Simulation summary

| Formula | Symmetry | Case | Method | Remark | Result |
|---|---|---|---|---|---|
| Tl2PtI4Br2 | C2/m | - | r2SCAN+rVV10 | - | distance to the convex hull 6 meV per atom; cohesive energy E<sub>c</sub> 2.71 eV per atom; mass density 6.95 g/cc; formation energy with SOC -0.479 eV per atom |
| hexagonal Mg<sub>3</sub>BN<sub>3</sub> | - | (10-10) facet, outermost layer Mg<sub>2</sub>N, subsurface Mg<sub>2</sub>B<sub>2</sub>N<sub>4</sub> | r²SCAN | - | surface energy σ 1.10 J/m^2 |
| SrMgSi | Pnma | Si vacancy | r2SCAN with HSE06 band edges | further charges may be stable | ZPL (h⁺ capture at q = +1) 0.19 eV; Franck–Condon relaxation energy on hole trapping by the +1 charge state 0.15 eV; average phonon energy for hole capture in charge state +1 24 meV; lower bound on the Huang–Rhys factor S for hole capture in charge state +1 6.4; classical hole capture barrier from the configuration coordinate diagram (initial charge +1) 0.00 eV |
| ordered CuTe<sub>0.5</sub>S<sub>1.5</sub> | Cc | (010) facet, outermost layer CuS, subsurface S | r²SCAN | - | theoretical surface electronic gap 0.36 eV |
| SiTe<sub>2</sub> | I-42d | (001) facet, outermost layer half a layer of Te, subsurface Si | r2SCAN+rVV10 | - | surface energy σ 0.67 J/m^2 |
| diamond-cubic Si | - | vacancy-assisted diffusion of substitutional sulfur on silicon sites, charge state 0 | HSE06 | By r2SCAN's final energies the form with 2 unpaired electrons is 0.03 eV lower, but its own barrier failed a test; By HSE06's final energies the form with 2 unpaired electrons is 0.12 eV lower, but its own barrier failed a test; this method missed its lab check | E<sub>m</sub> (3D) 2.03 eV |
| W<sub>2</sub>CuLi<sub>2</sub>O<sub>8</sub> | P-1 | (101) facet, outermost layer Li, subsurface O and O, from the bulk band edges | HSE06 | - | conduction band minimum below the vacuum level 3.75 eV |
| Zn2WO4 | C2/c | Li on Zn's site | r2SCAN with HSE06 band edges | - | E(1+/1-) - E<sub>VBM</sub> 0.90 eV; E<sub>CBM</sub> - E(1+/1-) 0.97 eV |